First-principles data

compound & symmetry & functional & density of states within about 0.2 eV of the Fermi level [states/eV per atom] & mean Fermi velocity [10⁵ m/s] \\
\hline
TiCu3 & Fm-3m & HSE06 & 0.613 & 4.224 \\